orthorhombic Pr2Zn3Ge6 (Cmcm)
functional: PBEsol
non-f band gap (PBEsol, valence from the Hubbard-I limit): 0.0 eV

cubic Au3HfTe4 (P-43m)
functional: HSE06
remark: without scattering by electrons; metallic, and in good metals electrons carry most of the heat; the lattice part leaves out scattering by electrons, so may be too high
aa component of the lattice thermal conductivity tensor at room temperature (phonon Boltzmann equation, DFT-HSE06): 1.46 W/m-K
phononic thermal conductivity κ_ph parallel to the crystallographic b axis at room temperature from the BTE at the HSE06 level: 1.46 W/m-K
κ_L,c (300 K, BTE, HSE06): 1.46 W/m-K
isotopically pure mean κ_L at room temperature (HSE06, BTE): 1.46 W/m-K
lattice thermal conductivity along the most conductive direction at room temperature from the Boltzmann transport equation with HSE06: 1.46 W/m-K

orthorhombic Ta5B6 (Cmmm)
functional: r2SCAN
density ρ: 13.77 g cm⁻³
energy above the lowest-energy combination of other phases: -1 meV/atom
cohesive energy: 7.80 eV/atom
N(E_F): 0.23 per eV per atom

BiAl2S4 (P4/nnc)
functional: HSE06
theoretical band gap: 3.38 eV

trigonal Ti5Mn7 (P-3m1)
functional: r2SCAN
CIELAB a* − b*: -2.2

tetragonal ZrMoP (P4/nmm)
functional: r2SCAN
net magnetic moment μ: 0.00 μB per atom

rhombohedral Zr2GeTe (R3m)
functional: r2SCAN
width of the energy window where the principal components of Re ε differ in sign: 0.00 eV
chroma C*: 2
CIELAB L*: 74
a*: -1
CIE b*: 2
α_sol (flat surface): 50 %

tetragonal In2GeTe (I-42d)
functional: r2SCAN
high-frequency dielectric constant ε_∞ (r2SCAN): 14.89